First-principles data

Task: estimate the r2SCAN result for Ca4Zn3Ga in R-3m.
Answer: ⟨q_Bader⟩(Ca) 1.30 e, ⟨q_Bader⟩(Zn) -1.21 e and ⟨q_Bader⟩(Ga) -1.56 e